At the DFT-r2SCAN level, the neutral point defect Mo_Zr in Ge6MoZr2 [No. 21] (36-atom cell) shows an average outward movement of the atoms coordinating the defect site of -0.053 angstrom and a largest atomic shift in the host crystal of 0.073 angstrom. According to DFT-r2SCAN, the neutral point defect Bi_Au in AuBi2Ca [No. 129] (32-atom cell) has an average outward movement of the atoms coordinating the defect site of 0.070 angstrom and a largest atomic shift in the host crystal of 0.277 angstrom. At the r2SCAN+D3(BJ) level, the neutral point defect Vac_S (site 2 of 3) in S6Se4Sn5 [No. 164] (45-atom cell) shows an average outward movement of the atoms coordinating the defect site of 0.093 angstrom and a largest atomic shift in the host crystal of 0.610 angstrom. At the DFT-r2SCAN level, a neutral Ni vacancy in PdNiZn5 [P4/mmm] (28-atom cell) shows an average outward movement of the atoms coordinating the defect site of -0.059 angstrom and a largest atomic shift in the host crystal of 0.063 angstrom.